Calculated properties

Crystal & Symmetry & Case & Functional & Result & experimental value \\
\hline
rhombohedral NaLiTaNbO$_6$ & R3 & - & PBEsol & density 5.850 g/cm^3; mean nearest-neighbor separation 1.974 Å; a 5.344 Å; c-axis length 13.77 Å; average of the 12 shortest interatomic distances from the Na site 2.763 Å & - \\
ZrSe2 & P-3m1 & - & LDA & G$_{Hill}$ 32.39 GPa; isotropic Young's modulus in the Voigt–Reuss–Hill (VRH) scheme 78.86 GPa; elastic stiffness c11 123.3 GPa; elastic stiffness c12 27.43 GPa; elastic stiffness c13 17.67 GPa; elastic stiffness c33 66.93 GPa & - \\
3C-silicon carbide & F$\bar{4}$3m & - & PBE0@PBE & theoretical E$_{gap}$ 2.9 eV & band gap = 2.39 eV (cubic, 300 K) \\
TiN & P63/mmc & on the lattice of MoN & PBE & mean nearest-neighbor separation 2.179 Å; average of the 6 shortest interatomic distances from the Ti site 2.179 Å & - \\
CeAsS & P4/nmm & - & PBE & ΔH$_f$ -1.6 eV atom⁻¹ & - \\
trigonal Ga$_6$AsN$_5$ & P31m & - & PBEsol & a 5.742 Å; c-axis length 5.394 Å; density 6.074 g/cm^3; mean nearest-neighbor separation 1.991 Å; shortest Ga nearest-neighbour distance 1.931 Å; longest center-to-vertex distance in the Ga coordination polyhedron 2.040 Å & - \\
Al2CaS4 & Fd-3m & - & PET-OMAD-S+D3(BJ) (machine-learned potential) & ΔH$_f$ -1.4 eV atom⁻¹ & - \\
orthorhombic Ta$_2$Nb$_3$C$_5$ & Immm & +1.5% axial strain along [100] at fixed cross-section & PBE & electronic DOS in a window of about ±0.2 eV centered on the Fermi energy 0.359 states/eV per atom & - \\